## Ag3 Pd2 Pt1 (#164)
r²SCAN results
formation energy: -0.04 eV/atom